Computed values

AsTe2 in P2_1, No. 4, neutral Te vacancy defect (site 1 of 4), 36-atom cell, As-rich by HSE06+D3(BJ) (remark: doubtful: it includes the strain energy of another functional's geometry) -> defect formation energy 1.59 eV
ZrTaC2 in P3m1, No. 156, Sc incorporated on the Ta sublattice (site 2 of 3), 1 in 9 by SG4 (remark: doubtful: it includes the strain energy of another functional's geometry) -> substitution energy -0.22 eV
In2MnZr2S6 in C2/m, No. 12, Cd incorporated on the In sublattice, 1 in 6 by DFT (LDA) (remark: not the ground state; doubtful: it includes the strain energy of another functional's geometry) -> substitution energy 0.63 eV
Pb8S7Se in Cmmm, No. 65, P incorporated on the S sublattice (site 2 of 3), 1 in 14 by optB88-vdW (remark: doubtful: it includes the strain energy of another functional's geometry) -> substitution energy 2.07 eV
ThOHCl in R-3m, No. 166, 2D form, 2 layers by HISS (remark: doubtful) -> directional harmonic mean hole mass ⟨1/mh*⟩⁻¹ 4.629 m₀
As2PTe3 in Cm, No. 8 by r²SCAN+D3(BJ) -> V/N 26.1 A^3/atom
ScZr3Co8 in R3m, No. 160, Lu incorporated on the Sc sublattice, 1 in 4 by DFT-HSE06 -> substitution energy 0.46 eV
PtAgCu3 in I4mm, neutral Pt-on-Cu antisite (next to 9 Cu and 4 Pt), 25-atom cell, from the pure elements by AM05 (remark: doubtful: it includes the strain energy of another functional's geometry) -> defect formation energy -0.05 eV
Nb3CN2 in P-6m2, No. 187, O incorporated on the N sublattice (site 2 of 3), 1 in 16 by DFT-r2SCAN -> average DOS within approximately ±0.4 eV of the Fermi level 0.355 states/eV per atom
Cd8S5Te3 in Cm, No. 8, neutral Te vacancy defect (site 3 of 3), 32-atom cell, from the pure elements by PET-MAD-S 1.6 (machine-learned potential) -> defect formation energy 2.28 eV
TiCr2 in Fd-3m, No. 227, Y incorporated on the Ti sublattice, 1 in 8 by DFT-r2SCAN -> a 6.889 Å, mean dopant–neighbour distance over the 16 closest atoms 2.938 Å, lattice volume change on a per-atom basis 2.923 %
Ti4W in P21/m by EAM (force field) -> GH 48.77 GPa, VRH Young's modulus 130.9 GPa, Hill-averaged Poisson ratio 0.342, longitudinal sound velocity vl (polycrystalline) 5.325 km/s, shear sound speed (polycrystalline) 2.611 km/s, elastic Debye temperature θD 336.8 K
MnCuGa in P6_3/mmc, No. 194, (11-20) face, 8.2 Å film by BEEF-vdW -> magnetic moment 1.15 μB per atom
PbGeTeO6 in P312, No. 149, (11-20) face, 5.1 Å film by N12 -> ionisation energy 6.43 eV
Mo3ReS6Se2 in Pmm2, neutral S vacancy (next to 2 Mo and 1 Re), 24-atom cell, from the pure elements by DFT-r2SCAN (remark: doubtful: it includes the strain energy of another functional's geometry) -> defect formation energy 1.84 eV
MgCd2Zn2Se5 in R3m, No. 160 by BLYP -> directional harmonic mean hole mass ⟨1/mh*⟩⁻¹ 0.312 m₀
Ni2AuSn2Sb2 in R-3m, No. 166 by DFT (LDA) -> V/N 19.6 A^3/atom
Rb5CoTeO2 in P4/mmm, No. 123 by DFT-r2SCAN -> a 5.682 Å, cell length c 9.175 Å
La2Zn3Ge in Pmm2, No. 25, Hg incorporated on the Zn sublattice (next to 2 Ge and 1 Zn), 1 in 12 by DFT-PBEsol -> average DOS within approximately ±0.4 eV of the Fermi level 0.820 states/eV per atom
IrPTe in Pca21, Se substituting for P, 1 in 8 by DFT-HSE06 -> calculated maximum gap around the Fermi energy 1.006 eV, calculated energy gap between occupied and unoccupied states 0.000 eV
La2S3 (lanthanum sesquisulfide) in C2/m, No. 12, neutral S vacancy defect (site 2 of 2), 30-atom cell by r²SCAN+D3(BJ) (remark: doubtful: the moment doesn't fit the electron count, so bands are partly filled on this k-mesh) -> net spin magnetisation per cell 1.534 μ_B, largest local magnetic moment (spin contribution) 0.106 μ_B
TaMoNiAl in F-43m, No. 216 by MACE-MPA-0 (machine-learned potential) -> V/N 14.6 A^3/atom
MgTi4Rh5 in P4/mmm, (110) surface, 8.8 Å film by DFT-r2SCAN -> calculated bandgap energy 0.00 eV
Ba2Mg3Ag in R-3m, neutral Mg vacancy, 24-atom cell, from the pure elements by PET-OMAD-S (machine-learned potential) -> defect formation energy 0.74 eV
K2MgGeS4 in I-42m, (100) surface, 11.4 Å film by DFT-PBEsol -> ionisation energy 6.10 eV
CrRh in Cmmm, No. 65, (100) face, 5.7 Å film by DFT-PBEsol -> average DOS within approximately ±0.2 eV of the Fermi level 1.219 states/eV per atom
Zr5TaSi4 in P4/m, No. 83, neutral interstitial H atom, 30-atom cell by DFT-r2SCAN -> maximum atomic displacement in the host lattice 0.039 Å
Li2BaSrSb2 in P-3m1, No. 164, (11-20) face, 4.8 Å film by DFT-PBEsol -> calculated bandgap energy 0.77 eV
Ru2GeSn in P4/mmm, No. 123, (110) face, 6.5 Å film by optB88-vdW -> γ_surf 1.16 J m-2
Cu3N in Pm-3m, Mn substituting for Cu, 1 in 24 by HSE12s (remark: doubtful: the moment doesn't fit the electron count, so bands are partly filled on this k-mesh) -> calculated maximum gap around the Fermi energy 0.831 eV, calculated energy gap between occupied and unoccupied states 0.000 eV, net spin magnetisation per cell 4.5 μ_B, largest local magnetic moment (spin contribution) 3.965 μ_B; vs observed: undoped Cu3N (Pm-3m): band gap = 1.75 eV
BaTiO3 (BTO) in C2/c, No. 15 by HISS+SOC -> calculated bandgap energy 6.67 eV; vs observed: BaTiO3 (P4mm): band gap = 3.25 eV
Cr2Ag2SbS6 in C2/m, No. 12 by DFT-r2SCAN -> V/N 22.7 A^3/atom